Calculated properties

| Crystal | Symmetry | Functional | E_f [eV/atom] |
|---|---|---|---|
| BaLuCuSe3 | Cmcm | DFT (r2SCAN) | -1.80 |
| Cs3Ni2O5 | Cmmm | DFT (r2SCAN) | -1.15 |